crystal & system & theory & remark & result \\
\hline
In vacancy with added H near the amorphous Al2O3/amorphous In3GaZn2O8 interface & a-In3GaZn2O8 side of interface 1, d = 2.3 Å & TASK & one site in one model; the glass itself may hold the carrier; the defect moves or rebonds away from this site; includes a wider rearrangement of the stack; the same calculation in HSE06 missed its lab check & Et − Ev (0/-2), a-In3GaZn2O8 0.59 eV \\
an O vacancy with added H near the interface of amorphous HfO2 on amorphous In3GaZn2O8 & 5.1 Å into the amorphous HfO2 from interface 1 & TASK & one site in one model; the passivant doesn't stay bonded at the defect; the same calculation in HSE06 missed its lab check & Et − Ev (+3/+1), a-In3GaZn2O8 1.69 eV \\